formula, method, d_min(adatom–N) at the lowest-energy adsorption site [Å], "Δz from the clean surface's topmost atom, at the most stable binding site [Å]", Bader charge at the most stable site [e], Hirshfeld spin moment (absolute value) of the adsorbed atom at its global-minimum adsorption site [Bohr magnetons]
Zn adatom on bare AlN(10-10), r²SCAN+rVV10, 2.07, 1.65, -0.03, 0.00